Simulation summary

DD-RSH-CAM gives nickel in an interstitial position in cristobalite-like germanium diselenide (I-42d) (remark: a lower state may be missing; a further charge may be stable; this method missed its lab check) a maximum stable charge state, q$_{max}$ of 2 e and a lowest stable net charge of -1 e.
r2SCAN meta-GGA predicts that Be on Al's site next to O on As's site in zinc-blende AlAs (F-43m) (charge 0, atom: Be with 3 As at 2.21 Å, part of the defect) has a ground-state Bader charge of Be of 1.54 e.
HSE06 on r²SCAN geometries gives an O atom (bonded to 2 In and 1 Ga; 3.76 Å from the defect) at an O vacancy (charge +2; the missing O was bonded to 1 In and 2 Ga; nearest metals Ga at 2.2 Å, In at 2.2 Å, Ga at 2.8 Å, Zn at 3.0 Å and In at 3.1 Å) in amorphous In-Ga-Zn oxide (In:Ga:Zn = 2:3:1) (remark: such values missed their lab check; a learned potential made the glass) a C_Q (e²qQ/h) of ¹⁷O of 5.26 MHz.
transition-state theory on r²SCAN+rVV10 with PBEsol's prefactor predicts that a single Ru adatom at an A step (with a square microfacet) of Hf(0001) (remark: this method missed its lab check on barriers; the slab's magnetism may be an artefact; the prefactor is assumed, and may be tenfold off) has a single-path rate of adatom descent at the step via atomic exchange at 25 °C of 4900 s⁻¹, a single-path rate of adatom descent at the step via atomic exchange at 100 °C of 290000 s⁻¹, a single-path rate of adatom descent at the step via atomic exchange at 250 °C of 3e+07 s⁻¹ and a single-path rate of adatom descent at the step via atomic exchange at 400 °C of 4e+08 s⁻¹.